DFT results

- GdBiFe₂O₆ in Pm, (102̄)-oriented surface: r2SCAN meta-GGA surface energy 1.0 J/m²